| compound | symmetry | case | method | remark | result |
|---|---|---|---|---|---|
| CoAl | Pm-3m, No. 221 | [100] tensile deformation with full transverse and shear relaxation | r²SCAN | run without spin, though a magnetic state lies lower at the highest stress; past the first instability in r2SCAN | smallest Christoffel matrix eigenvalue ρv² over all directions at 27.5% tensile strain 39.3 GPa; smallest Christoffel matrix eigenvalue ρv² over all directions at 30% tensile strain 34.6 GPa; smallest Christoffel matrix eigenvalue ρv² over all directions at 35% tensile strain 15.5 GPa; smallest Christoffel matrix eigenvalue ρv² over all directions at 55% tensile strain -43.4 GPa |
| Al7BN8 | Cm, No. 8 | As-on-N substitution, ordered alloy, 2a site coordinated by 1 B and 3 Al at an average distance of 1.83 Å | G₀W₀@r2SCAN + r2SCAN relaxation energies | a charge may not be stable; the host's gap may be too narrow; not converged with the cell's size; not checked against measurements | (+2/+1) thermodynamic transition level above the valence band edge 1.74 eV; (+1/0) thermodynamic transition level above the valence band edge 1.52 eV |
| GaSb | - | Br-on-Sb substitution | r2SCAN+rVV10 with HSE06 band edges | an unsure finite-size correction; not converged with the cell's size; spin-orbit coupling matters here, and is left out | (+1/0) thermodynamic transition level above the valence band edge 0.78 eV; (+1/0) thermodynamic transition level below the conduction band edge 0.10 eV |
| reaction CH2CHCH2* → CH2CHCH* + H* on Si-terminated MnP-type RhSi(011) (axes b < a < c) precovered with 6.3 Cl per nm² | - | 1.58 nm² of surface per periodic cell | harmonic transition-state theory on RPBE//rev-vdW-DF2 | the barrier may be too low, as DFT didn't follow the whole path | log10 of the rate constant of the forward reaction in s⁻¹ at 200 °C 2.4; log10 of the rate constant of the forward reaction in s⁻¹ at 300 °C 4.3; log10 of the rate constant of the forward reaction in s⁻¹ at 400 °C 5.7; log10 of the reverse rate coefficient in s⁻¹ per surface site at 300 °C, for unit coverages of the reacting species 3.5 |
| single Ti atom adsorbed on free-standing monolayer 2H-WS2 under −2% biaxial strain | - | - | r2SCAN+rVV10 | the same atoms are lower as another defect; such values missed their lab check | (+1/0) thermodynamic transition level above the valence band edge 1.24 eV; (+1/0) thermodynamic transition level below the conduction band edge 0.86 eV; absolute (+1/0) transition level (vacuum level = 0) -4.62 eV; (0/-1) thermodynamic transition level above the valence band edge 2.23 eV; (0/-1) thermodynamic transition level below the conduction band edge -0.13 eV; absolute (0/-1) transition level (vacuum level = 0) -3.63 eV |
| zinc-blende AlAs | F-43m | Sc on Al's site, in its lowest form at each charge | HSE06 | not checked against measurements | one third of the trace of the isotropic elastic dipole tensor, Tr(P)/3, in the 0 charge state (positive if the defect expands the lattice) 5.1 eV |
| the reaction SiCl3N(CH3)2* → N(CH3)2* + SiCl3* on Si-terminated HfSi(210) (axes b < c < a) | - | - | r2SCAN+rVV10//rev-vdW-DF2 | the same calculation in rev-vdW-DF2 missed its lab check; only an estimate, as no saddle converged; further bonds break past the saddle | transition-state energy relative to the adsorbed reactant 0.14 eV; TS energy vs. gas-phase reactant -0.85 eV |
| amorphous Ga-Zn mixed oxide with a molar Ga-to-Zn ratio of 1:1 | - | Ga atom (bonded to 4 O; 3.52 Å from the defect) at interstitial H (charge -1; as H on metal; nearest metals Zn at 1.6 Å, Zn at 1.7 Å, Ga at 2.8 Å, Ga at 3.3 Å and Zn at 3.4 Å) | HSE06 on r2SCAN geometries | such values missed their lab check; a learned potential made the glass; usually not the lowest form at this charge; includes a lasting rearrangement of the glass | ⁷¹Ga C_Q 20.1 MHz |
| clean (-111) surface of monoclinic HfO2 | - | ordered monolayer of the sulfonic acid C4H10O3S (R-SO3H → RSO3* + H*, R = butyl, H* on a surface anion), 2.29 × 10¹⁴ molecules/cm², 1 per cell | r2SCAN+rVV10 on rev-vdW-DF2 geometries | this kind of calculation missed its lab check; such changes were mostly too negative | vacuum level shift ΔE_vac on coating, excluding band bending -1.63 eV |
| the gas-phase protolysis TaBr2I3 + HI → TaBrI4 + HBr | - | - | ωB97M-V//ωB97X-D3(BJ) | this method missed its lab check on transition metals' reaction enthalpies | ΔH_rxn at 298 K 17.2 kJ/mol; Gibbs free energy change for the reaction at 100 °C and 1 bar 15.9 kJ/mol; Gibbs free energy change for the reaction at 200 °C and 1 bar 15.7 kJ/mol; Gibbs free energy change for the reaction at 300 °C and 1 bar 15.6 kJ/mol; Gibbs free energy change for the reaction at 400 °C and 1 bar 15.4 kJ/mol |
| a single Ir adatom at an A step (with a square microfacet) of Pt(111) | - | - | transition-state theory on PBEsol | the same calculation in r2SCAN+rVV10 missed its lab check on barriers; functionals disagree on its spin | step-down hop rate per path at 25 °C 17 s⁻¹; step-down hop rate per path at 100 °C 3000 s⁻¹; step-down hop rate per path at 250 °C 1.1e+06 s⁻¹; step-down hop rate per path at 400 °C 2.8e+07 s⁻¹ |
| interstitial N impurity in the subsurface of Rh(211) (stepped) | - | weakest-bound N at 9.9 atoms/nm² (7/cell), most stable subsurface site at depth ≤ 2.15 Å, others still adsorbed | rev-vdW-DF2 | a whole plane shifted sideways, so it may depend on the slab's size | maximum host displacement Δr_max due to all N atoms in the cell 0.97 Å; substrate deformation energy per supercell caused by all its N atoms 3.77 eV |
| Zn-doped AlSb (F-43m, 5.4×10²⁰ cm⁻³, 3.12% of Al sites substituted) | - | periodic doping, neutral charge state, lattice vectors held at pristine r2SCAN+rVV10 values, SOC off | HSE06 on r2SCAN geometries | this method missed its lab check | calculated hole-induced band gap change in the pristine host (jellium model, equal carrier density) 0.001 eV; optical mass of the pristine host at the same hole density with compensating jellium 0.412 m₀; unscreened Drude plasma frequency of the pure host with equivalent jellium-compensated hole doping 1.34 eV |
| gaseous SrH | - | name: strontium monohydride | G0W0@ωB97X-D3(BJ)//ωB97X-D3(BJ) | not checked against measurements | binding energy of occupied level 1 counted down from the HOMO, degenerate levels counted once 5.5 eV; binding energy of occupied level 2 counted down from the HOMO, degenerate levels counted once 7.9 eV; binding energy of occupied level 3 counted down from the HOMO, degenerate levels counted once 8.3 eV |
| amorphous indium gallium zinc oxide with an atomic ratio of In:Ga:Zn = 1:4:1 | - | O atom (neighbours Ga at 1.97 Å (which has 4 O), Zn at 2.00 Å (5 O), Ga at 2.04 Å (5 O), In at 2.16 Å (6 O); H at 2.25 Å; 2.25 Å from the defect) at interstitial H (charge -1; as H on metal; nearest metals Ga at 1.6 Å, Ga at 1.8 Å, Zn at 2.8 Å, Ga at 3.1 Å and In at 3.2 Å) | r²SCAN | such values missed their lab check; a learned potential made the glass; usually not the lowest form at this charge | ¹⁷O QCC (C_Q) 3.13 MHz; η (EFG) 0.35 |
| α-cristobalite SiO2(101) with 4.9 Si-H per nm² | - | O atom (in HO2; bonded to H and O; donating an H bond to O) of reacted O3 (split into OH (with H from the slab, on Si) and HO2 (with H from the slab, on Si)), coverage 0.61 per nm² | r2SCAN on r2SCAN+rVV10 geometries | other products may be lower | Q_Bader of O (ground state) -0.74 e |
| Ru at the Ir(111)/β-Si3N4(0001) coincidence interface | - | one solute atom per 1.60 nm², with Si3N4 strained 3.2% and 3.2% to fit a 25:3 surface-cell match at 30° rotation | r²SCAN | this method missed its lab check; an idealized interface, with no sites tried inside the Si3N4; the fracture surfaces are metastable; includes a transfer of charge that parted faces wouldn't have | Rice-Wang change in cleavage work per impurity atom (negative when embrittling), impurity left on the Si3N4 side of the cleaved interface 1.80 eV; shift in the work of separation per unit interface area due to segregation, for cleavage leaving the solute on Si3N4 0.18 J/m2 |
| wurtzite AlN | P63mc | S on N's site next to a vacancy of Al, in its lowest form at each charge | HSE06 | not checked against measurements | relaxation volume in charge state 0 10.8 Å3; strain derivative of the formation energy in charge state 0 under tensile biaxial strain in the (001) plane -156 meV/%; lowest slope of formation energy vs. tensile strain among defect orientations, uniaxial stress along [100], charge 0 -80 meV/%; maximum ∂E_form/∂ε over orientations, uniaxial tension along [100] with lateral relaxation, charge state 0 -43 meV/% |
| clean Ru(0001) surface | - | band of the skeletal bend at N bonded to two C and two Ru (mixed with the antisymmetric Ru-N stretch of N bonded to two C and two Ru; the 2nd highest in wavenumber of 3 such; one mode per cell) at the reacting site before the step NMe2* → NMe* + CH3* (earlier: NMe2 is adsorbed alone), cell covering 1.0 square nanometres | rev-vdW-DF2 | such values missed their lab check in r2SCAN+rVV10 | harm. freq. 402 cm⁻¹ |
| amorphous In-Ga oxide (In:Ga = 1:1) | - | O atom (bonded to 3 In and 1 Ga at 2.01 to 2.29 Å), defect-free, quenched sample 8 | HSE06 on r2SCAN geometries | such values missed their lab check; a learned potential made the glass | ¹⁷O QCC (C_Q) -2.97 MHz |
| zinc-blende SiGe | - | Mn interstitial, an ordered alloy, charge +1, spin 2, about C3v symmetry, nucleus: Ge with 4 Si at 2.40 to 2.46 Å and 1 Mn at 2.81 Å, 2.81 Å from the atom with the most spin, mean of 3 alike | DD-PBE0 on HSE06 geometries | the isotropic part lacks core polarization | isotropic hyperfine coupling A_iso of the ⁷³Ge nucleus -2.37 MHz; ⁷³Ge anisotropic hf coupling A_aniso (A∥ = A_iso + 2A_aniso) -0.74 MHz |
| α-Al2O3 | R-3c | Re on Al's site, net spin 1 μB at charge +3 and 2 μB at charge +2 | HISS + one-dimensional multiphonon theory with HSE06 coupling | the carrier changes its orbital on the way; from an extrapolated curve; the repulsion is overstated; such values missed their lab check badly, and real capture can be far faster | direct MPE hole capture cross section at 300 K (initial charge +2) 1.5e-21 cm² |
| Ir(CH2CHCH2)3* on NH-precovered Ir(111), 3.7 NH nm⁻² | - | 1.61 nm² of surface per periodic cell | r2SCAN+rVV10//rev-vdW-DF2 | the same calculation in rev-vdW-DF2 missed its lab check on clean surfaces; the layer rearranges into a lower form than its reference; the search may have missed a lower arrangement of the layer; it binds differently on the clean surface | adsorption energy relative to that on the clean surface (positive = destabilized) 0.63 eV |
| cassiterite (SnO2) | - | Zn-on-Sn substitution, M_tot = 3 μ_B at q = +1, M_tot = 2 μ_B at q = 0 | HSE06 | the same atoms are lower as another defect; such values missed their lab check | ΔE_rel at q = +1, initial geometry q = 0 0.87 eV; HR factor, q = +1, starting at the q = 0 geometry 27; effective vibrational energy ħΩ of the charge +1 state along the +1/0 configuration coordinate 25 meV; ΔE_rel at q = 0, initial geometry q = +1 1.11 eV; HR factor, q = 0, starting at the q = +1 geometry 32; effective vibrational energy ħΩ of the charge 0 state along the +1/0 configuration coordinate 29 meV |
| Nb_Hf in the TiN(001)/m-HfO2(010)/TiN(001) stack with 7.5 excess O per nm² | - | distance 3.0 Å to the electrode's outermost atomic plane, interface 1, bonds to 7 O, 9.4×10¹³ cm⁻² | r²SCAN | one site in one model | number of electrons donated to the metal gate by the defect, Bader partitioning 0.34; Nb–O bond length, the shortest bond of the Nb atom 1.950 Å; Bader partial charge of Nb 2.83 e |
| AlH(CH3)2* + CuI* → AlH(CH3)2I* + Cu* step on the (101) facet of θ-phase CuAl2 with Al/Cu termination | - | - | harmonic transition-state theory on RPBE//rev-vdW-DF2 | - | log₁₀(k_1/s⁻¹), forward step, per site with θ = 1 for each adsorbed reactant, T = 200 °C 6.5; log₁₀(k_1/s⁻¹), forward step, per site with θ = 1 for each adsorbed reactant, T = 300 °C 7.5; log₁₀(k_1/s⁻¹), forward step, per site with θ = 1 for each adsorbed reactant, T = 400 °C 8.3 |
| Si(100)-(2×1), with one F on each dimer atom | - | surface F atom (bonded to Si, and to Zr of the adsorbate; level with the adsorbate-free surface's top heavy atom; one of 2 alike) beside intact adsorbed ZrCl4, coverage 0.85 per nm² | PBEsol ΔSCF on r2SCAN+rVV10 geometries | its lab check passed, but had no case like this; at best metastable, as a reacted form is lower | F 1s binding energy (referenced to the vacuum level of the adsorbate-free surface, calibrated to one measured line) 691.91 eV |
| GaN | - | Be-on-Ga substitution paired with a Be-on-Ga substitution, charge -1, spin 1/2, about Cs symmetry, nucleus: Ga with 4 N at 1.93 to 1.96 Å, 1.94 Å from the atom with the most spin, mean of 2 alike | r2SCAN on HSE06 geometries | - | nuclear quadrupole coupling constant (NQCC) of gallium-69 11.0 MHz; atomic spin population (Voronoi partitioning) -0.006 electrons |
| V-substituted TiO2 (rutile phase, 4 V replacing Ti, 1 Ti vacancy, 16 f.u. cell) | - | lowest-energy configuration found, relaxed to zero stress, space group C2, parent rutile axes with a ≤ b | LDA | not checked against measurements; functionals disagree on how polar it is; the cell is polar, so this may be a frozen ferroelectric's response; undoped rutile TiO2 comes out much too soft; includes local shifts around the defects | point-charge polarization with formal ionic charges 2.3 μC/cm2 |
| diamond (space group Fd-3m) doped with 0.781 at.% substitutional tin on carbon sites (1.4×10²¹ atoms/cm³) | - | periodically repeated neutral dopants, lattice constants fixed at the undoped r2SCAN values, no SOC | HSE06 on r2SCAN geometries | not checked against measurements | VBM shift upon doping, with host-core alignment 0.416 eV; unfolded weight at the valence band edge E_v 59 %; Sn-projected weight of the valence-band edge 14 %; ΔE_CBM (doped minus undoped, host cores aligned) -0.017 eV; spectral weight P_Km(k) of the conduction band edge state 96 %; atom-projected weight of Sn at the conduction band edge E_C 2.7 % |
| amorphous Ga-Zn mixed oxide with a molar Ga-to-Zn ratio of 1:5 | - | Zn atom (bonded to 4 O; 3.69 Å from the defect) at interstitial H (charge -1; as a hydroxyl; nearest metals Ga at 2.4 Å, Zn at 2.4 Å, Zn at 2.8 Å, Zn at 3.0 Å and Zn at 3.1 Å) | HSE06 on r2SCAN geometries | such values missed their lab check; a learned potential made the glass; metals trap two of the electrons, and in HSE06 such forms are almost never as stable as charge +1; includes a lasting rearrangement of the glass | ⁶⁷Zn C_Q 8.9 MHz |
| amorphous indium gallium zinc oxide with an atomic ratio of In:Ga:Zn = 5:1:3 | - | O atom (bonded to 2 In and 1 Ga; 3.39 Å from the defect) at an O vacancy with one H 2.5 Å away (charge -1; as H on metal; the missing O was bonded to 3 In and 1 Zn; the metals nearest to the vacant site are In at 1.6 Å, In at 1.8 Å, Zn at 2.7 Å, In at 2.7 Å and In at 3.3 Å) | r²SCAN | such values missed their lab check; a learned potential made the glass; metals trap two of the electrons, and in HSE06 such forms are almost never as stable as charge +1 | ¹⁷O QCC (C_Q) 4.26 MHz; η (EFG) 0.84 |